Computed values

Ag3Al2B2NaS8 (space group C2)
functional: DFT (r2SCAN)
effective mass of electrons: 0.26 m0

W3Cr2N5 (space group P-6m2)
functional: DFT (r2SCAN)
a-axis lattice constant: 2.800 Å
lattice parameter c: 13.82 Å

magnesium zirconium niobium nitride Mg4ZrNb3N8 (space group R-3m)
functional: HSE12s
density of states within about 0.4 eV of the Fermi energy: 0.216 states/eV per atom

Ga6Te3SeS2 (space group Cm)
functional: r2SCAN+D3(BJ)
average layer spacing d_avg: 7.477 Å

D022 VAl3 (space group I4/mmm), Re substituting for V, 1 in 9
functional: r2SCAN+SOC
energy of substitution: 0.6 eV

Ba-Mg-La compound BaMg3La2 (space group P4/mmm), (101) facet, 11.4 Å thick film
functional: BLYP
density of states within about 0.2 eV of the Fermi energy: 1.267 states/eV per atom

copper antimonide Cu11Sb3 (space group Pm), neutral vacant antimony site (site 1 of 3), 28-atom simulation cell
functional: DFT-LDA
density of states within about 0.4 eV of the Fermi energy: 0.286 states/eV per atom

Ca8Sb5Te (space group I-4)
functional: DFT (r2SCAN)
a-axis lattice constant: 9.471 Å
lattice parameter c: 9.488 Å

RuB (space group I41md), (110) surface, 7.0 Å film
functional: DFT (PBEsol)
density of states within about 0.2 eV of the Fermi energy: 0.791 states/eV per atom

NaBa4Ta3O12 (space group Im-3m)
functional: DFT (PBEsol)
bulk modulus: 137 GPa

Nb-Ru-Ni-Al compound NbRu5NiAl5 (space group I-4m2), neutral vacant ruthenium site (next to 6 Al, 2 Nb and 6 Ru), 24 atoms per supercell, pure elements as reference
functional: DFT (PBEsol)
ΔEf: 1.8 eV

Pt4In, (100) film, about 9 Å thick ({310} on the underlying cubic axes), with Pd for the outermost Pt
functional: DFT (r2SCAN)
workfunction: 4.7 eV

rubidium sodium thallium fluoride Rb2NaTlF6 (space group Fm-3m), lead atom occupying a thallium lattice site, 1 of 4 replaced
functional: hybrid DFT (HSE06)
remark: doubtful
calculated maximum gap around the Fermi energy: 2.908 eV

Al2CN2Ti5 (space group R-3m), bismuth atom occupying a titanium lattice site (next to 6 N), 1 of 20 replaced
functional: DFT (r2SCAN)
density of states within about 0.4 eV of the Fermi energy: 0.442 states/eV per atom

scandium nickel germanide ScNi2Ge2 (space group I4/mmm), (100) facet, 5.8 Å thick film
functional: BEEF-vdW
workfunction: 4.5 eV

Mn-Fe-Co compound MnFe3Co2 (space group Cmmm), (010) facet, 6.0 Å thick film
functional: DFT (r2SCAN)
calculated band-gap energy: 0.0 eV